Calculated properties

* GeMo2Si7W2 (space group I4mm): r2SCAN meta-GGA lattice parameter a 4.556 angstrom, length of lattice vector c 15.71 angstrom, crystallographic density Dx 8.438 g/cm^3, average nearest-neighbor distance ⟨dNN⟩ 2.591 angstrom